BEEF-vdW, on RPBE's structures gives the (110) surface of AlAu2Ti (Fm-3m, no. 225) an E_ads(H) from BEEF-vdW of -0.22 eV, a BEEF-vdW-computed energy of adsorption for CO of -1.46 eV and a hydrogen adsorption energy minus CO adsorption energy calculated with the BEEF-vdW functional of 1.24 eV.
HSE06 hybrid DFT predicts that AlBiCdTe (R3m, no. 160) has a computed minimum direct band gap of 0.58 eV and a computed band gap with SOC of 0.00 eV.
r2SCAN meta-GGA gives AsDy5S5 (C2/m, no. 12) a shear modulus μ of 51 GPa and an E-modulus of 126 GPa.
r2SCAN meta-GGA gives PtSr3 (P6322, no. 182) a contribution of {0001} to the surface area of the equilibrium crystal shape (ECS) of 2.9 %.
r2SCAN+rVV10 predicts that LuTe (P63/mmc, no. 194) has a magnetic moment of 0.0 μB per atom.
derived from a search for surface states (r2SCAN) predicts that zincblende BePo has a semilocal Eg(surface)/Eg(bulk) of 83 %.
r2SCAN meta-GGA gives tetragonal CdP2 a shear modulus μ of 30 GPa and an E-modulus of 78 GPa.
evGW0 from r2SCAN gives GeInSe (R-3m, no. 166) a smallest direct gap from eigenvalue self-consistent GW0 of 0.87 eV.